Simulation summary

SrPbLa2Ga2O8 [P21, monoclinic] | r²SCAN | net magnetization: 0.00 μB per atom
DyBiO3 [R3c, rhombohedral] | HSE (remark: 4f moments left out) | net magnetization: 0.00 μB per atom
Re2AlSi2 [I4/mmm, tetragonal] | vdW-DF-cx | net magnetization: 0.00 μB per atom
In3GaS4 [P21/m, monoclinic] | r2SCAN+rVV10 | net magnetization: 0.00 μB per atom